Computed values

gas-phase ligand exchange Ru(CH3)Cp(CO)2 + AlCl3 → RuCpCl(CO)2 + Al(CH3)Cl2 by ωB97X-D3(BJ) → ΔS‡(298 K, 1 bar) relative to separated reactants on the singlet surface -174.3 J/(mol K), ZPE contribution to ΔH‡ relative to the separated reactants on the singlet surface -1.4 kJ mol⁻¹
metathesis reaction SnH3Cl + BH3 → SnH4 + BH2Cl in the gas phase by ωB97X-D3(BJ) → ΔS‡(298 K, 1 bar) relative to separated reactants on the singlet surface -133.9 J/(mol K), ZPE contribution to ΔH‡ relative to the separated reactants on the singlet surface 12.5 kJ mol⁻¹
the gas-phase protolysis Ti(CH3CH(CH3)O)4 + CH3OH → Ti(CH3CH(CH3)O)3(CH3O) + CH3CH(CH3)OH by ωB97X-D3(BJ) → ΔS‡(298 K, 1 bar) relative to separated reactants on the singlet surface -184.8 J/(mol K), ZPE contribution to ΔH‡ relative to the separated reactants on the singlet surface -3.7 kJ mol⁻¹
the gas-phase protolysis NbClF4 + HCl → NbCl2F3 + HF by ωB97X-D3(BJ) → ΔS‡(298 K, 1 bar) relative to separated reactants on the singlet surface -149.3 J/(mol K), ZPE contribution to ΔH‡ relative to the separated reactants on the singlet surface 0.7 kJ mol⁻¹
protonolysis reaction GeH4(g) + CH3SH(g) → GeH3SCH3(g) + H2(g) by ωB97X-D3(BJ) → ΔS‡(298 K, 1 bar) relative to separated reactants on the singlet surface -131.6 J/(mol K), ZPE contribution to ΔH‡ relative to the separated reactants on the singlet surface -4.1 kJ mol⁻¹
the gas-phase silylation W(CH3)6 + SiH4 → W(SiH3)(CH3)5 + CH4 by ωB97X-D3(BJ) → ΔS‡(298 K, 1 bar) relative to separated reactants on the singlet surface -175.4 J/(mol K), ZPE contribution to ΔH‡ relative to the separated reactants on the singlet surface 14.9 kJ mol⁻¹
the gas-phase protolysis SiHFI2 + HF → SiF2I2 + H2 by ωB97X-D3(BJ) → ΔS‡(298 K, 1 bar) relative to separated reactants on the singlet surface -145.6 J/(mol K), ZPE contribution to ΔH‡ relative to the separated reactants on the singlet surface -1.7 kJ mol⁻¹
gas-phase reaction of Ti(CH3)Cl3 with HN(CH3)2 to form Ti(N(CH3)2)(CH3)Cl2 by proton transfer and HCl elimination by ωB97X-D3(BJ) → ΔS‡(298 K, 1 bar) relative to separated reactants on the singlet surface -147.5 J/(mol K), ZPE contribution to ΔH‡ relative to the separated reactants on the singlet surface -13.4 kJ mol⁻¹
gas-phase ligand exchange TiCpCl3 + SiH3N(CH3)2 → Ti(N(CH3)2)CpCl2 + SiH3Cl by ωB97X-D3(BJ) → ΔS‡(298 K, 1 bar) relative to separated reactants on the singlet surface -226.4 J/(mol K), ZPE contribution to ΔH‡ relative to the separated reactants on the singlet surface 8.1 kJ mol⁻¹
the gas-phase silylation GeH4 + Si2Cl6 → GeH3SiCl3 + SiHCl3 by ωB97X-D3(BJ) → ΔS‡(298 K, 1 bar) relative to separated reactants on the singlet surface -149.7 J/(mol K), ZPE contribution to ΔH‡ relative to the separated reactants on the singlet surface 6.7 kJ mol⁻¹
gas-phase oxidative addition of HBr to Pt(CH2CHCH2)2 to form PtH(CH2CHCH2)2Br by ωB97X-D3(BJ) → ΔS‡(298 K, 1 bar) relative to separated reactants on the singlet surface -134.2 J/(mol K), ZPE contribution to ΔH‡ relative to the separated reactants on the singlet surface 3.8 kJ mol⁻¹
protonolysis reaction Co(CH2CHCH2)(CO)3(g) + H2O2(g) → Co(OOH)(CO)3(g) + CH3CHCH2(g) by ωB97X-D3(BJ) → entropy of activation along the spin-triplet route from free reactants at 298 K (1 bar standard state) -118.9 J/(mol K), ZPE(TS) − ZPE(separated reactants) for the triplet channel -20.7 kJ mol⁻¹